DFT results

ilmenite CdSnO3 in R-3 was studied in GGA-PBEsol, where its calculated Eg equals 1.04 eV. Measurements on it find a band gap of 3.07 eV (ilmenite).